DFT results

HSE06 run on Ba₃Al₂Sb₄ (space group C2/c) finished: computed band gap = 1.26 eV
rev-vdW-DF2 run on Tl₂SrTe₂ (space group P3̄m1) finished: net spin moment = 0.00 μB/atom
Meep, on PBEsol run on La₂NiSe₂S₂ (space group I4/mmm), gap: HSE06, wavelength: 248, period: 100, width: 30, height: 150 finished: wire-grid polarisation extinction ratio for 248 nm light = 36.2 dB, transmission of the wire grid at 248 nm = 44 %
r2SCAN+U run on Pt₇VO₁₆ (space group C2/m) finished: net spin moment = 0.00 μB/atom
HSE06 run on CsTa₃O₈ (space group Cmcm), temperature: 300 finished: lattice thermal cond. κ_latt ∥ c (T = 300 K, HSE06, Boltzmann eq.) = 2.27 W/m-K
r2SCAN+DMFT at 600 K with a fixed double counting run on CrAlGe (space group Fdd2), double counting: fixed, bands: r2scan, kelvin: 600 finished: sensitivity of the electrical resistivity to a factor-of-ten decrease in the assumed scattering rate = 21 %, paramagnetic DMFT electronic thermal conductivity at 600 K = 4.7 W/m-K
r2SCAN run on SrAlTh₂TaO₉ (space group P2₁) finished: net spin moment = 0.00 μB/atom
r2SCAN run on α-cesium monoantimonide finished: net spin moment = 0.00 μB/atom
HSE06 run on Be₂AlPN₄ (space group I4̄) finished: ΔEf = -1.19 eV/atom
Boltzmann equation in PET-MAD, on a structure that the potential relaxed and DFT didn't run on NaGaO₂ (sodium gallate) (space group R3̄m), temperature: 300 finished: relative coherence contribution to the lattice thermal conductivity at 300 K (BTE, machine-learned potential) = 2.02 %, τ_4ph⁻¹/τ_tot⁻¹ for heat-carrying phonons at T = 300 K (machine-learned potential, Boltzmann equation) = 5.5 %, mean free path above which phonons carry half of the heat at 300 K (Boltzmann transport, machine-learned potential) = 21.4 nm, lattice thermal conductivity κa at 300 K (Boltzmann transport, ML potential) = 14.79 W/m-K, phononic thermal conductivity κph parallel to the crystallographic b axis at 300 K from the BTE with a machine learning potential (MLP) = 14.79 W/m-K, phonon thermal conductivity along the c axis at 300 K from the BTE with an ML potential = 7.97 W/m-K
HSE06 run on Ra2SiO4 (space group C2/m) finished: lattice thermal conductivity along the a axis at 300 K from the Boltzmann transport equation with HSE06 = 1.12 W/m-K, lattice thermal conductivity κb at 300 K from HSE06 BTE calculations = 1.57 W/m-K, lattice thermal cond. κ_latt ∥ c (T = 300 K, HSE06, Boltzmann eq.) = 1.33 W/m-K, mean free path above which phonons carry half of the heat at 300 K (Boltzmann transport, HSE06) = 5.7 nm, average isotopically pure lattice thermal conductivity at 300 K (BTE, HSE06) = 1.32 W/m-K, Γ_4ph/Γ_total of heat-carrying modes (300 K, BTE, HSE06) = 16.3 %
r2SCAN run on NaSn₃OsF₃ (space group R3m) finished: atomic volume = 17.6 Å^3/atom
HSE06 run on IrP₃O₉ (space group Cc) finished: computed minimum direct band gap = 4.32 eV, ρ_calc = 4.46 g/cm³, decomposition energy (negative if stable) = 15 meV per atom
r2SCAN run on ScIr₃B (space group P6₃/mmc) finished: computed band gap = 0.00 eV
r2SCANh run on LaSbS₃ (space group P2₁/m) finished: computed band gap = 2.50 eV
r2SCAN run on beta-lutetium borate, (101̄4) surface plane finished: surface energy γ = 0.99 J/m²